First-principles data

amorphous InGaZnO4 of low density (4.75 g/cm³), O atom (bonded to 2 In and 1 Zn at 1.96 to 2.08 Å), defect-free, quenched sample 5 by DFT (r2SCAN) (remark: such values missed their lab check; a learned potential made the glass) -> C_Q(¹⁷O) 4.31 MHz, η (EFG) 0.57